hydrogen-covered silicon (001)-2×1 surface containing rebonded SB steps, reaction Si3H8(g) + H* → SiH3* + Si2H6(g) (exchange with a surface group; the molecule's Si atom gives one of its own H atoms to the leaving group, and takes the surface's) at a surface Si atom that is rebonded to a step, slab model with a 4.73 nm² lateral cell by RPBE//r2SCAN+rVV10 (remark: not checked against measurements; a lower path may exist) => transition-state energy relative to the adsorbed state 1.67 eV, apparent barrier referenced to separated reactants 2.00 eV, reverse activation energy from the adsorbed products 1.86 eV, max(E_j − E_i) over all states i and later states j of the reaction path, including the desorbed state 2.00 eV
third transition state in the aqueous cleavage of the Si-O bond of SiH2(OH)-OSiH3 (a cluster model of hydrogen silsesquioxane) by HF, 3 further explicit waters, etchant at 1 mol/L, associative path; at this point: Si-O breaks by ωB97M-V/SMD//B3LYP-D4 => WBI of the Si–O bond to the leaving group 0.12, IAO charge on the central Si atom 1.44 e, IAO-derived partial atomic charge on the O being displaced -0.90 e
O-precovered Ru(0001) (0.25 ML, hcp sites, 2×2), O atom (bonded to C, and to 2 Ru of the surface; accepting an H bond from O) of intact adsorbed hexafluoroacetylacetone (enol), adsorbate coverage of 0.99 per nm² by PBEsol ΔSCF on r2SCAN+rVV10 geometries (remark: not checked against measurements) => core-level O 1s binding-energy shift (relative to O bonded to C in gaseous Hhfac, after adding the adsorbate-free surface's work function) -2.55 eV
CoSi2 (Fm-3m), Al migration by the vacancy mechanism, on Si's site, paired with a vacancy of Si by RPBE on r2SCAN geometries (remark: the same calculation in r2SCAN missed its lab check; a structure wasn't relaxed in its final electronic state; a saddle isn't fully relaxed; an upper bound) => activation energy for diffusion with a frozen-in vacancy concentration 1.55 eV